First-principles data

HSE06 gives a Ga dangling bond (backed by three N) near the interface of SiO2 on the polar faces of Al0.25Ga0.75N (0.6 Å into the Al0.25Ga0.75N from interface 1, the metal face, (0001), of Al0.25Ga0.75N against SiO2, total charge 0, reaction: among the atoms of Ga-H + HCl, a step that breaks Ga-O, Ga-H and Cl-H and forms Al-Cl and H-H) (remark: one path at one site in one model; a more direct path may be much lower; an end point may not be fully relaxed; may include a change elsewhere in the stack; more than one step, with one saddle converged; the path dips below its end; not checked against measurements) a backward barrier of 1.42 eV.
HSE06-D3(BJ)//r2SCAN+rVV10 predicts that the etch step (*N)SiF3 + Cl2(g) → *NCl + SiClF3(g) (Cl2 breaking the last Si-N back bond; once the site has reacted with 2 HF; the site also has a dative bond) on β-phase Si3N4 (0001) surface functionalized with NH2 at 6.0 groups/nm² and NH at 6.0 groups/nm² (computational cell spanning 1.50 nm² in the surface plane) (remark: r2SCAN+rVV10 missed its lab check on barriers; a higher saddle may lie on the way; a lower path may exist; other bonds change too; the by-product is still bonded; the reference surface relaxed to a lower form) has a reverse activation barrier with respect to the adsorbed final state of 1.59 eV.